Formula; Symmetry; Case; Theory; Remark; Result
Pb6SiS8; No. 216; -; DFT-HSE06; -; calculated E_gap 2.8 eV
1T-VS2; -; -; OFR2; -; "DOS near E_F (about ±0.2 eV) 0.750 states/eV per atom; ⟨v_F⟩ 2.996 10⁵ m/s"
PoBiBr; No. 156; -; r²SCAN+rVV10; -; ΔE_f -0.6 eV per atom
PtZrS4; No. 12; -; HSE06+D3; -; atomic volume 22 Å³ per atom
KBaP; F-43m; -1.2% biaxial strain in the (110) plane; PET-MAD-S 1.6 (machine-learned potential); -; atomic volume 36 Å³ per atom
AlInSc3N5; No. 160; at 6 GPa; MS2; -; effective mass of electrons 0.47 m_0
CuTi2Sb3; P-4m2; +1.8% shear strain between [100] and [001]; DFT-r2SCAN; -; "DOS near E_F (about ±0.2 eV) 0.696 states/eV per atom; energy relative to the unstrained structure 0.883 meV atom⁻¹; shear stress 0.798 GPa"
NbPb2N3; No. 15; -; PET-MAD-S 1.6 (machine-learned potential); -; compression modulus 50 GPa
SrGeS2; P4/mmm; -; DFT-PBEsol; -; Θ_D (elastic) 339.8 K
B5AlN4P2; No. 146; -; PBE0; -; calculated E_g (direct) 4.275 eV
Ir3FeNb2; No. 65; -; PBEsol+DMFT; -; "largest paramagnetic-state d-shell local moment at long times 0.625 μ_B; highest instantaneous on-site magnetic moment of the d electrons 1.948 μ_B; effective mass enhancement 1.424"
VAlO3; P63/mmc; spins up-down-up-down; DFT-HSE06; -; magnetic moment per atom 0.0 μB per atom
Ta3LaO9; No. 62; -; DFT-PBEsol; -; "lowest optical-branch frequency at the BZ center (negative for an imaginary mode) 26.60 cm⁻¹; average ε_∞ 5.669; n_∞ (orientational average) 2.381"
HgLiFrTe2; No. 119; -; r²SCAN0; -; "calculated E_g (direct) 2.180 eV; median of the optical transition energies 5.941 eV"
MgAs4O8; P-1; -; MACE-MPA-0 (machine-learned potential); without LO-TO splitting; highest phonon wavenumber at q = 0 (without LO–TO splitting) 700 cm⁻¹
RuPtNi3Al5; P4mm; -; DFT-HSE06; doubtful: it includes the strain energy of another functional's geometry; ΔE_f -0.9 eV per atom